When gaseous NbCl5(SMe2)⁺ (doublet, in loosely held pieces, cation of: pentachloro(dimethyl sulfide)niobium) is calculated with ωB97X-D3(BJ) (remark: DFT may falsely share the charge between the ion's pieces), the Hirshfeld partial charge on niobium is 0.76 e, the algebraically smallest Hirshfeld charge of an individual chlorine atom is -0.16 e, the maximum Hirshfeld atomic charge q_max(Cl) is -0.05 e, the Hirshfeld ρs(Nb) is 0.01, the lowest spin population on an individual chlorine atom from Hirshfeld analysis is 0.00 and the max. Hirshfeld spin on any one Cl atom is 0.22.